DFT results

Formula  Space group  System  Method  Remark  Result
LaCoAl4Ge2  R-3m  -  SevenNet-l3i5 (machine-learned potential)  -  elastic constant C44 31.26 GPa; Poisson's ratio (Hill average) 0.345; longitudinal speed of sound in a polycrystal 5.169 km/s; transverse speed of sound in a polycrystal 2.517 km/s; elastic Debye temperature 310.8 K
delafossite CuAlO2  R-3m  -  HISS  -  calculated smallest direct gap 4.682 eV
BaSrCaAs2  No. 36  -  r2SCAN  -  hole mass (harmonic mean over directions) 0.609 m_e
FrRbSe4  No. 12  -  SG4  -  volume 33 Å³ per atom
Sc3Pd2Zn  No. 123  -  HISS  -  density of states within about 0.2 eV of the Fermi level 0.401 states/eV per atom; shear modulus (Hill average) 47.12 GPa; Young's modulus (Hill average) 122.4 GPa; elastic constant C11 161.0 GPa; elastic constant C12 82.65 GPa; elastic constant C13 66.68 GPa
ZrVMo  No. 74  -  BEEF-vdW  doubtful: it includes the strain energy of another functional's geometry  formation energy -0.1 eV per atom
Al6PAs4Sb  P3m1  -  HSE06  -  formation energy -0.6 eV per atom
RbK3Na2Sb2  No. 156  -  r2SCAN-L  -  hole mass (harmonic mean over directions) 0.792 m_e
TiIrRhAl6  No. 99  -  PET-OMat-S (machine-learned potential)  -  volume 18 Å³ per atom
ScAgSe2  No. 160  -  r2SCAN  without LO-TO splitting  highest zone-center phonon 280 cm⁻¹
Zr6HfAl  No. 187  -  optB88-vdW  -  density of states within about 0.2 eV of the Fermi level 0.818 states/eV per atom
Ba2SrPbS4  No. 10  -  SCAN  -  calculated smallest direct gap 2.724 eV
Hf2TaNbN4  No. 156  -  rev-vdW-DF2  doubtful: it includes the strain energy of another functional's geometry  formation energy -1.7 eV per atom
Cu2HgGeS2Te2  No. 5  +2% biaxial strain in (010), no Poisson relaxation  PET-OMat-S (machine-learned potential)  -  energy relative to the unstrained cell 6.702 meV/atom; mean in-plane stress, positive in tension 2.077 GPa
Sr2HfS4  No. 55  [010] axis strained uniaxially by +0.5%  r2SCAN  -  longest distance from S to its first shell of neighbours 2.635 Å; mean transverse strain -0.156 %
Zr2PdSi2  C2/m  -  HSE12  -  calculated band gap 0.0 eV
ZnInGaSeS2Te  No. 1  -  PBEsol  doubtful  mean electronic relative permittivity 7.790; long-wavelength refractive index (mean over directions) 2.791
B2NP  No. 26  -  DD-r2SCANH  -  calculated smallest direct gap 1.885 eV
ScZr4TiSi4  No. 83  -  PBEsol  -  density of states within about 0.2 eV of the Fermi level 0.976 states/eV per atom; shear modulus (Hill average) 89.89 GPa; Young's modulus (Hill average) 221.1 GPa; elastic constant C11 252.4 GPa; elastic constant C12 74.31 GPa; elastic constant C13 94.25 GPa
VPd2Pt  No. 123  (100)-plane biaxial strain: -0.8%  r2SCAN  -  lowest optical phonon at the zone centre (negative if imaginary) 120.1 cm⁻¹
MnFeNiGa  No. 216  at a pressure of 2.5 GPa  HSE06  -  density of states within about 0.2 eV of the Fermi level 0.828 states/eV per atom; spin polarisation near the Fermi level -68.45 %
La2ZnCu  Amm2  -  r2SCAN+D3(BJ)-ATM+SOC  -  volume 25 Å³ per atom
Y2PdGe  No. 38  -  HSE06  -  calculated band gap 0.0 eV
InGa  No. 123  -  WC  -  density of states within about 0.2 eV of the Fermi level 0.411 states/eV per atom